Simulation summary

dielectric-dependent r2SCAN hybrid on r2SCAN geometries run on SiC [No. 216], interstitial Na at the C core of the Lomer edge dislocation, Burgers vector 1/2⟨110⟩, line along ⟨110⟩, glide plane (001), core structure: 5/7 ring, one defect per 12.3 Å of line (remark: the same calculation in r2SCAN missed its lab check in Si; the crystal between the cell's cores is strongly sheared) finished: defect–dislocation interaction energy at defect charge q = +1, with attraction counted as positive = 4.93 eV
DFT (r2SCAN) run on GaAs [No. 216], P on As's site at the perfect screw dislocation, Burgers vector 1/2⟨110⟩, line along ⟨110⟩, core structure: glide set, reconstructed with a double period, one defect per 16.0 Å of line (remark: this method missed its lab check in Si) finished: defect–dislocation interaction energy at defect charge q = 0, with attraction counted as positive = 0.05 eV
r2SCAN on PBEsol geometries run on Nb [No. 229], Si on Nb's site at the 1/2⟨111⟩ 71° mixed dislocation, Burgers vector b = 1/2⟨111⟩, ξ = ⟨111⟩, glide on (110), linear defect density of 1 per 8.5 Å (remark: this method missed its lab check in other metals) finished: E_b to the dislocation, positive if attractive = 0.81 eV
DFT (r2SCAN) run on ZnO [P63mc], Na on Zn's site at the threading mixed (a+c) dislocation, Burgers vector 1/3⟨11-23⟩, line along [0001], glide plane (1-100), lowest core structure found, one defect per 10.4 Å of line (remark: this method missed its lab check in Si; may not be converged with the cell's size) finished: defect–dislocation interaction energy at defect charge q = -1, with attraction counted as positive = 0.70 eV